First-principles data

Hf<sub>2</sub>VSi<sub>2</sub>Ge [Cmmm] by DFT-HSE06 → calculated energy gap 0.00 eV
SiSn [I-4m2] by r2SCAN+D3(BJ)-ATM → density of states within about 0.4 eV of the Fermi energy 0.074 states/eV per atom
MgSn<sub>2</sub>Sb<sub>2</sub> [Cmc2<sub>1</sub>], (100) face, d<sub>slab</sub> = 4.7 Å by DFT-r2SCAN → surface energy γ 0.27 J/m²
Mg3Cd2Zn3O8 [Pm], Al substituting for Zn (site 3 of 3), 1 in 6 by PET-MAD-S 1.6 (machine-learned potential) → substitutional energy -3.50 eV
Hf<sub>2</sub>InN [R3m], neutral N self-interstitial (N<sub>i</sub>), 28-atom host supercell by DFT-PBEsol → density of states within about 0.4 eV of the Fermi energy 0.388 states/eV per atom
In<sub>2</sub>GaTeSe<sub>2</sub> [Cm] by rev-vdW-DF2 → enthalpy of formation -0.42 eV/atom
Cs2PdTe2 [Pbam] by HISS → calculated energy gap 1.89 eV
Ta<sub>4</sub>TiC<sub>5</sub> [R-3m] by HSE03 → density of states within about 0.4 eV of the Fermi energy 0.264 states/eV per atom